We ran HSE06 hybrid DFT on an O vacancy with added H near the interface of amorphous Hf0.5Zr0.5O2 on amorphous SiO2 (0.3 Å into the amorphous Hf0.5Zr0.5O2 from interface 1) (remark: one site in one model; a lower structure may be missing; the passivant doesn't stay bonded at the defect; includes a wider rearrangement of the stack; not checked against measurements) and found that its energy required to remove the H atom to a free neutral atom at fixed defect charge +2 is 0.22 eV and its binding energy of H relative to a free H atom (positive if bound), Fermi level at the VBM of amorphous Hf0.5Zr0.5O2 is 5.11 eV.